First-principles data

crystal, symmetry, case, experiment, theory, remark, result
Pb2HgS3, C2/m, -, -, DFT-PBEsol, doubtful, reciprocal of the direction-averaged inverse hole effective mass 0.395 m₀
tetragonal Ru1 Ta4(100) surface, I4/m, t_film = 7.2 Å, -, DFT (r2SCAN), -, surface energy per unit area 3.0 J/m²
tetragonal Cr1 Ir1 Ti2, P4/mmm, "Mn_Cr, 25% Mn-doped", -, HSEsol, -, D(E) averaged from about 0.4 eV below to about 0.4 eV above EF 0.328 states/eV per atom; spin polarisation near the Fermi level -71.00 %
cubic Ge1 Li1 Lu1 Ni1, F4̄3m, "Mg_Li, 1 out of 8", -, DFT-PBEsol, -, calculated E_LUMO − E_HOMO 0.000 eV
TiCu3S4, I-42m, "neutral Cu vacancy (site 1 of 2), 32-atom cell, from the pure elements", -, PET-MAD-S 1.6 (machine-learned potential), -, formation enthalpy 1.7 eV
pseudobrookite MgTi₂O₅, -, "Pb_Ti, 1 out of 12", undoped MgTi2O5 (Cmcm): band gap = 3.6 eV (298 K), M08-HX, -, calculated widest gap in the density of states around EF 7.579 eV; calculated E_LUMO − E_HOMO 7.579 eV
orthorhombic Cs1 Cu1 S3 U1, Cmcm, -, -, DFT (LDA), -, D(E) averaged from about 0.4 eV below to about 0.4 eV above EF 1.049 states/eV per atom; spin polarisation near the Fermi level 95.37 %; maximum atom-resolved spin moment 1.752 μ_B
monoclinic Bi1 Cd1 Cl1 S2, C2/m, "neutral Bi_Cd (next to 6 S), periodic cell with 30 atoms", -, M05, -, maximum atom-resolved spin moment 0.049 μ_B
orthorhombic Al1 Ga1 S3(010) surface, Pnma, t_film = 7.1 Å, -, DFT (r2SCAN), -, electron affinity χ 3.7 eV
monoclinic Mo3 S5 Te1, Cm, "sheet, 1-layer", -, r²SCAN+D3(BJ), -, E_form -0.8 eV per atom
tetragonal Co1 Hf2 Ir2 Ni1 Zr2, P4̄m2, -, -, DFT (r2SCAN), -, volume 17 Å³ per atom
half-Heusler TiPtGe, -, "vanadium incorporated on the Ge sublattice, 12.5% V-doped", -, DFT (r2SCAN), -, total spin moment per cell 1 μ_B; maximum atom-resolved spin moment 1.503 μ_B
MoB, Pnma, -, "MoB (α, I41/amd): Young's modulus = 345 GPa (298 K)", DFT (r2SCAN), -, D(E) averaged from about 0.4 eV below to about 0.4 eV above EF 0.505 states/eV per atom; isotropic shear modulus μ (Hill approximation) 151.0 GPa; aggregate Young's modulus Y (VRH) 391.9 GPa; ν (Hill average) 0.297; vL (polycrystal) 7.813 km/s; transverse elastic wave velocity in the polycrystal 4.197 km/s
monoclinic Al4 Ga3 In3 P6 Sb4, Cm, -, -, DFT (r2SCAN), -, volume 25 Å³ per atom
1T-HfS2, P-3m1, "sheet, 2 layers", -, rev-vdW-DF2, -, reciprocal of the direction-averaged inverse hole effective mass 0.257 m₀
InAlAsSb, Pmmn, "neutral Al-on-Sb antisite, 32-atom cell", -, DFT (LDA), -, D(E) averaged from about 0.4 eV below to about 0.4 eV above EF 0.387 states/eV per atom
rhombohedral Al6 Au1 Ge4 La2, R3̄m, "neutral Al_Ge (site 1 of 2), vs. pure elements, 52 atoms/cell", -, PET-OMAD-S (machine-learned potential), -, formation enthalpy 1.0 eV
beta-Ti₃Au, -, "Mo_Au, 12.5% Mo-doped", -, DFT (r2SCAN), -, D(E) averaged from about 0.4 eV below to about 0.4 eV above EF 1.145 states/eV per atom
MgB4, Pnma, "Fe substituting for B (6-fold site), 1 in 32", -, DFT (r2SCAN), -, total spin moment per cell 1 μ_B; maximum atom-resolved spin moment 0.620 μ_B
orthorhombic Co3 Ni1(100) surface, Pmmn, t_film = 7.9 Å, -, rev-vdW-DF2, -, net spin moment 1.4 μB per atom
orthorhombic As1 Cu4 Hf4 P3 Si2 Sn2, Fmm2, -, -, DFT (r2SCAN), -, average distance between P and its 8 nearest neighbours 2.596 Å
orthorhombic Al1 Pt1 Sc1(001) surface, Pnma, t_film = 11.3 Å, -, SevenNet-l3i5 (machine-learned potential), -, surface energy per unit area 1.2 J/m²
cubic Ni4 Pd1 S8(001) surface, F4̄3m, t_film = 4.7 Å, -, hybrid DFT (HSE06), -, electron affinity χ 5.3 eV
hexagonal Ba1 Bi1 Cu1(112̄0) surface, P6̄m2, t_film = 4.6 Å, -, DFT (r2SCAN), -, surface energy per unit area 0.6 J/m²